Calculated properties

| Compound | Space group | System | Functional | Result |
|---|---|---|---|---|
| MgPb2Sn2S5 | R3m | - | PET-OMat-S (machine-learned potential) | softest optical mode frequency at q = 0 (negative if unstable) 32.62 1/cm |
| HfTi2Au2NiAl3 | Amm2 | - | AM05 | D(E) averaged from about 0.2 eV below to about 0.2 eV above EF 0.521 states/eV per atom |
| SrHfP2O8 | P-3m1 | - | DFT (r2SCAN) | CBM effective mass 0.72 m0 |
| BeMgSn2As4 | I-42m | - | r2SCAN0 | computed smallest valence-to-conduction band gap at the same k-point 1.759 eV |
| Ru2CuAl3 | Cmmm | - | PET-OMAD-S (machine-learned potential) | average volume per atom 13.0 A^3/atom |
| YInS2 | P63/mmc | - | DFT-PBEsol | average volume per atom 24.4 A^3/atom |
| Hf2V2CN3 | P4/mmm | - | DFT (LDA) | D(E) averaged from about 0.2 eV below to about 0.2 eV above EF 0.666 states/eV per atom; spin polarization ratio near the Fermi energy 13.15 % |
| Hg2Zn5STe6 | R3m | - | PET-OMat-S (machine-learned potential) | bulk modulus 40 GPa |
| ScCo3B | Pm-3m | - | BEEF-vdW | D(E) averaged from about 0.2 eV below to about 0.2 eV above EF 0.444 states/eV per atom; spin polarization ratio near the Fermi energy -83.32 %; Voigt–Reuss–Hill shear modulus 99.56 GPa; E_VRH 252.2 GPa; C11 382.9 GPa; C12 78.50 GPa |
| Hf3TeSe2H3I3 | Cm | - | rVV10 | average volume per atom 22.0 A^3/atom |
| SrGeCl6 | Fm-3m | - | DFT-PBEsol | average volume per atom 34.0 A^3/atom |
| CaMgRh2C2 | Fmmm | on the lattice of CaMgRh2N2 | HISS | computed band-gap energy 0.00 eV |